First-principles data

Q: What does HSE give for the (001) surface of FeSi-type RuSi (P213) (16.6 Å film)?
A: The workfunction is 4.8 eV.

Task: estimate the WC result for the (010) surface of NbW3 (Cmmm) (9.0 Å film).
Answer: workfunction 4.8 eV

Task: estimate the PBEsol+D3(BJ) result for a 2D sheet of SnCuO2 (P4mm) (4 ML) (remark: doubtful).
Answer: workfunction 5.0 eV

Q: What does GGA-PBE give for a (010)-oriented surface of ordered W0.5Mo0.5Si2 (Cmmm) (7.9-Å-thick slab)?
A: The workfunction is 4.4 eV.

Q: What does r²SCAN give for a (100)-oriented surface of molybdenum diarsenide (C2/m) (7.9-Å-thick slab)?
A: The workfunction is 4.6 eV.

Task: estimate the optB88-vdW result for a (110)-oriented surface of MgIr2Si (Fm-3m) (6.3-Å-thick slab).
Answer: workfunction 4.7 eV

Q: What does RPBE give for a (001)-oriented surface of CoNi2Si6 (Immm) (5.7-Å-thick slab)?
A: The workfunction is 4.8 eV.

Task: estimate the DFT-LDA result for I on the S site (IS) (site 1 of 2) in a sheet of Sn3S5Se (with 5% iodine).
Answer: workfunction 5.4 eV

Task: estimate the r²SCAN result for a (101)-oriented surface of Hf2Ga (I4/mcm) (10.4-Å-thick slab).
Answer: workfunction 3.7 eV

Task: estimate the r2SCAN+rVV10 result for a (11-20)-oriented surface of GePb3C3Sn (P3m1) (5.9-Å-thick slab).
Answer: workfunction 4.3 eV

Q: What does GGA-PBE give for a (010)-oriented surface of NiVTe4 (P2_1/m) (5.4-Å-thick slab)?
A: The workfunction is 4.1 eV.

Task: estimate the GGA-PBEsol result for a (100)-oriented surface of ZrGeTe (P4/nmm) (5.8-Å-thick slab).
Answer: workfunction 4.4 eV

Q: What does RPBE give for a (100)-oriented surface of Ga3NSb2 (I-4m2) (7.8-Å-thick slab)?
A: The workfunction is 4.0 eV.

Task: estimate the GGA-PBE result for a (110)-oriented surface of gallium(III) antimonide (P4/mmm) (5.8-Å-thick slab).
Answer: workfunction 4.8 eV
When GaSb (F-43m) is measured, the work function is 4.76 eV (single crystal, (110) face, p-type).

Task: estimate the GGA-PBEsol result for a (11-20)-oriented surface of LiCdO2 (R-3m) (9.6-Å-thick slab).
Answer: workfunction 5.6 eV

Q: What does BLYP give for a (110)-oriented surface of chromium tetraboride (Immm) (7.2-Å-thick slab) (remark: doubtful)?
A: The workfunction is 4.9 eV.